MgTlO₆I [No. 149] by SevenNet-0 (machine-learned potential) → elastic constant C44 36.10 GPa, Voigt-Reuss-Hill Poisson ratio ν_VRH 0.311, longitudinal sound speed in the polycrystalline material 4.814 km s⁻¹, shear sound speed (polycrystalline) 2.523 km s⁻¹, Debye temperature (elastic) 360.6 K
ZnGeN2 [I-42d] by MACE-MPA-0 (machine-learned potential) → elastic constant C44 143.1 GPa, Voigt-Reuss-Hill Poisson ratio ν_VRH 0.265, longitudinal sound speed in the polycrystalline material 7.097 km s⁻¹, shear sound speed (polycrystalline) 4.012 km s⁻¹, Debye temperature (elastic) 583.5 K
InAl2P2As [I-4m2] by SevenNet-l3i5 (machine-learned potential) → elastic constant C44 43.97 GPa, Voigt-Reuss-Hill Poisson ratio ν_VRH 0.283, theoretical Vickers hardness (Hv, empirical model) 5.331 GPa, longitudinal sound speed in the polycrystalline material 5.706 km s⁻¹, shear sound speed (polycrystalline) 3.141 km s⁻¹, Debye temperature (elastic) 363.2 K
cadmium lead oxide CdPbO₃ [No. 148] by GGA-PBEsol → elastic constant C44 29.91 GPa, Voigt-Reuss-Hill Poisson ratio ν_VRH 0.362, longitudinal sound speed in the polycrystalline material 4.474 km s⁻¹, shear sound speed (polycrystalline) 2.081 km s⁻¹, Debye temperature (elastic) 289.9 K
Ti₂MoAl₈Ni intermetallic [No. 156] by PET-OMat-S (machine-learned potential) → elastic constant C44 55.60 GPa, maximum phonon frequency at Γ (simulation cell) 540.5 cm-1, Voigt-Reuss-Hill Poisson ratio ν_VRH 0.258, longitudinal sound speed in the polycrystalline material 7.069 km s⁻¹, shear sound speed (polycrystalline) 4.039 km s⁻¹, Debye temperature (elastic) 539.6 K
Hf4VC5 [I4/mmm] by PET-MAD-S 1.6 (machine-learned potential) → elastic constant C44 145.3 GPa, Voigt-Reuss-Hill Poisson ratio ν_VRH 0.206, longitudinal sound speed in the polycrystalline material 6.284 km s⁻¹, shear sound speed (polycrystalline) 3.824 km s⁻¹, Debye temperature (elastic) 551.8 K
Y3PtPd2In3 [P-62m] by MACE-MPA-0 (machine-learned potential) → elastic constant C44 52.85 GPa, Voigt-Reuss-Hill Poisson ratio ν_VRH 0.323, longitudinal sound speed in the polycrystalline material 4.031 km s⁻¹, shear sound speed (polycrystalline) 2.063 km s⁻¹, Debye temperature (elastic) 244.1 K
TiCu₂ intermetallic [No. 191] by EAM (force field) → elastic constant C44 24.57 GPa, Voigt-Reuss-Hill Poisson ratio ν_VRH 0.316, longitudinal sound speed in the polycrystalline material 4.831 km s⁻¹, shear sound speed (polycrystalline) 2.505 km s⁻¹, Debye temperature (elastic) 346.1 K
Fe3Co2Ni3 [P4mm] by EAM (force field) → elastic constant C44 109.2 GPa, Voigt-Reuss-Hill Poisson ratio ν_VRH 0.336, longitudinal sound speed in the polycrystalline material 5.130 km s⁻¹, shear sound speed (polycrystalline) 2.550 km s⁻¹, Debye temperature (elastic) 380.5 K
PtAgCu₂ intermetallic [No. 166] by PET-OMat-S (machine-learned potential) → elastic constant C44 37.43 GPa, Voigt-Reuss-Hill Poisson ratio ν_VRH 0.352, longitudinal sound speed in the polycrystalline material 4.131 km s⁻¹, shear sound speed (polycrystalline) 1.972 km s⁻¹, Debye temperature (elastic) 271.5 K
strontium ruthenium zinc phosphide SrRuZnP [No. 129] by PET-OMat-S (machine-learned potential) → elastic constant C44 2.09 GPa, Voigt-Reuss-Hill Poisson ratio ν_VRH 0.359
ZrPtSi [P63mc] by PET-MAD-S 1.6 (machine-learned potential) → elastic constant C44 102.2 GPa, Voigt-Reuss-Hill Poisson ratio ν_VRH 0.299, longitudinal sound speed in the polycrystalline material 5.218 km s⁻¹, shear sound speed (polycrystalline) 2.796 km s⁻¹, Debye temperature (elastic) 361.1 K